{"compound": "La2Ni2Se5", "space_group": "Pbam", "method": "r2SCAN+rVV10", "magnetic moment per atom [μB/atom]": 0.00}
{"compound": "Ni4Al6O15(BO3)", "space_group": "Pm", "method": "r2SCAN meta-GGA", "B_0 [GPa]": 186}
{"compound": "spinel CoRh2O4", "method": "r2SCAN+U", "elastic shear modulus [GPa]": 61, "elastic modulus (E) [GPa]": 167}
{"compound": "CaMgCoSnS4", "space_group": "Pm", "method": "r2SCAN meta-GGA", "V/N [A^3/atom]": 22.3}